When Hf0.5Zr0.5O2 in the tetragonal P42/nmc structure with Gd replacing 6.25% of the cations, charge-balanced by vacancies on 1.56% of the O sites (epitaxially strained to the (111) plane of the polar phase at -1% biaxial strain, in its own lowest-energy orientation, single Hf15Zr15Gd2O63 SQS) is calculated with r²SCAN+rVV10 (remark: the tetragonal cell is distorted, and is tetragonal only on average), the average Born effective charge of Gd is 4.03 e, the average Born effective charge of Hf is 5.24 e, the average Born effective charge of Zr is 5.39 e and the average Born effective charge of O is -2.66 e.
When the reaction MoOCl4 → MoCl4* + O* at a full inhibitor layer of acetylacetone (enol) (bound by Hacac → C5H7O2* + ½ H2; 3.3 per nm²) on clean Mo(110) (1.54 nm² slab cell, gas phase at 10 Pa) is calculated with transition-state theory on optB88-vdW//r²SCAN+rVV10 (remark: not checked against measurements; each molecule is taken to wait as the bound ion; from a constrained structure, not a true saddle; the adsorbed precursor is ionized, so this holds only at about one per cell; the inhibitors move aside, over an unknown barrier; with estimated vibrations), the base-10 logarithm of the unimolecular rate constant from the adsorbed state in s⁻¹ at 400 °C is 0.8.
We ran rev-vdW-DF2 on an adlayer of dmbd on Ru/Si-terminated CsCl-type RuSi(110) (1.7 nm² cell, dmbd: 2,3-dimethylbutadiene) and found that its work function of the adsorbate-covered surface at 0.6 per nm² is 4.53 eV, its mean Bader partial charge summed over each adsorbate, at 0.6 adsorbates per square nanometer is -0.19 e, its work function of the adsorbate-covered surface at 1.2 per nm² is 4.12 eV, its mean Bader partial charge summed over each adsorbate, at 1.2 adsorbates per square nanometer is -0.24 e, its work function of the adsorbate-covered surface at 1.8 per nm² is 3.70 eV and its mean Bader partial charge summed over each adsorbate, at 1.8 adsorbates per square nanometer is -0.28 e.
We ran transition-state theory on optB88-vdW//r²SCAN+rVV10 on the reaction Hacac → acac* + H* (by O-H scission; Hacac = acetylacetone (enol)) on Cu2O(100) with 5.6 bridging OH per nm² (a model of copper's native oxide) (1.43 nm² cell, gas at 10 Pa) (remark: r2SCAN+rVV10 missed its lab check on sticking probabilities; the product can fall back, so it assumes a further step that takes 1 s; with estimated vibrations) and found that its log10 of the site-normalized net reaction rate in s⁻¹ at 150 °C, with competing channels neglected is -3.2, its log10 of the site-normalized net reaction rate in s⁻¹ at 250 °C, with competing channels neglected is -5.2, its log10 of the site-normalized net reaction rate in s⁻¹ at 350 °C, with competing channels neglected is -6.5 and its log10 of the site-normalized net reaction rate in s⁻¹ at 450 °C, with competing channels neglected is -7.5.
When cubic LaAl2 (space group Fd-3m) (0.2 at% La above stoichiometry) is calculated with r²SCAN + dilute-defect thermodynamics (remark: this method missed its lab check on diffusion in compounds), the Q_eff (E_f + E_m) for diffusion via Al vacancies at 300 °C is 1.64 eV, the Q_eff (E_f + E_m) for diffusion via La vacancies at 300 °C is 3.36 eV, the effective activation energy for diffusion via the Al antisite-vacancy pair at 300 °C (formation + migration) is 7.93 eV, the effective activation energy for diffusion via the La antisite-vacancy pair at 300 °C (formation + migration) is 1.72 eV, the total effective activation energy for diffusion by vacancy pairs (divacancies) at 300 °C, formation plus migration is 4.05 eV and the Q_eff (300 °C, Al interstitial, formation + migration) is 3.67 eV.
When N on O's site in amorphous InGaZnO4 of low density (5.24 g/cm³) (at an O site originally bonded to Ga at 1.87 Å, In at 2.11 Å, In at 2.15 Å) is calculated with HISS (remark: a learned potential made the glass; not checked against measurements, and a related check on crystals missed; one site in one model), the reaction energy for filling the oxygen vacancy with ½N2 (charge state 0 → -1, Fermi level at the CBM, negative if favorable) is -0.72 eV and the reaction energy for filling the oxygen vacancy with ½N2 (charge state +2 → -1, Fermi level at the CBM, negative if favorable) is -1.99 eV.
When a substitutional ruthenium impurity at the hafnium site (Ru_Hf) in monoclinic HfO2 (space group P2_1/c) (net charge 0, spin quantum number 1, approx. C1 local symmetry) is calculated with PBEsol on HSE06 geometries, the combined contribution of all hafnium atoms to the net spin magnetisation is 0.04 electrons, the combined contribution of all oxygen atoms to the net spin magnetisation is 0.54 electrons and the combined contribution of all ruthenium atoms to the net spin magnetisation is 1.43 electrons.
We ran scalar-relativistic Hartree-Fock on a single gas-phase pair of neutral Br and Nb atoms (lowest potential curve found, separated-atom asymptote set to zero) (remark: not checked against measurements) and found that its V(r = 2.2 Å) is -1.933 eV.
When a chlorine interstitial (Cl_i) in GaAs is calculated with HSE (remark: a lower state may be missing; this method missed its lab check), the max. stable charge state q is 1 e and the minimum stable charge state is -1 e.
We ran rev-vdW-DF2 on CH3CH(a) → CH3(a) + CH(a) on the ruthenium (10-15) surface and found that its r‡(C–C), breaking bond is 1.96 Å, its TS imaginary mode frequency with a frozen slab (absolute value) is 520 cm⁻¹, its Q_ads^TS (Bader, net) is -0.47 e and its ZPVE correction to the forward barrier height is -0.08 eV.
When RuS2⁻ formation by electron attachment to gas-phase RuS3 with loss of a neutral sulfur atom is calculated with r²SCAN-D4//ωB97X-D3(BJ) (remark: not checked against measurements; the double hybrid and the other functionals disagree; a ground state's spin is unsure), the reaction threshold energy from thermochemistry at 0 K is 1.60 eV.
When SiCl4 on the bare (101) surface of anatase TiO2 (non-dissociative adsorption, θ = 0.86 nm⁻²) is calculated with r²SCAN+rVV10 (remark: at best metastable, as a reacted form is lower in r2SCAN+rVV10), the deformation energy of the substrate is 0.02 eV, the deformation energy of the adsorbate is 0.02 eV, the ΔE_int of the deformed adsorbate and slab is -0.70 eV, the E_ads,nl (nonlocal dispersion part of the adsorption energy) is -0.38 eV, the zero-point vibrational energy difference upon adsorption is 0.02 eV and the highest-frequency harmonic mode of the adsorbate is 630 cm⁻¹.
We ran GGA-PBEsol on Al self-diffusion along the Σ7 (321)[-111] symmetric tilt grain boundary in fcc Al (remark: the same calculation in r2SCAN missed its lab check) and found that its E_f(V_Al) is 0.36 eV and its formation energy E_f of the Al self-interstitial defect is 0.36 eV.
We ran transition-state theory on RPBE//r²SCAN+rVV10 on the etch step (*O)SiF3 + CF4(g) → *OCF3 + SiF4(g) (CF4 breaking the last Si-O back bond; once the site has reacted with 2 HF) on (101) surface of α-cristobalite SiO2 with 4.9 fluorine atoms per square nanometer (cell area 1.63 nm²) (remark: r2SCAN+rVV10 missed its lab check on barriers) and found that its common logarithm of the rate in s⁻¹ per empty site for crossing the barrier from the gas at 1 Torr and 25 °C is -74.8, its common logarithm of the rate in s⁻¹ per empty site for crossing the barrier from the gas at 1 Torr and 250 °C is -42.2 and its common logarithm of the rate in s⁻¹ per empty site for crossing the barrier from the gas at 1 Torr and 600 °C is -24.6.
When the dissociation of adsorbed CH3N(CH)CH2CH2N(CH2)CH3 into adsorbed CH3N(C)CH2CH2N(CH2)CH3 and H on the Al/Co-terminated CoAl(110) surface is calculated with optB88-vdW//rev-vdW-DF2 (remark: the same calculation in rev-vdW-DF2 missed its lab check), the reaction barrier measured from the adsorbed reactant is 0.26 eV.
We ran r²SCAN+rVV10 on HfCl4 adsorbed on a full inhibitor layer of (dimethylamino)trimethylsilane (bound by SiMe3(NMe2) → SiC5H14N* + ½ H2; 2.0 per nm²) on clean Co(0001) (surface cell area 1.47 nm²) (remark: not checked against measurements; it binds more strongly between the inhibitors) and found that its molecular adsorption energy (negative if bound) is -0.63 eV.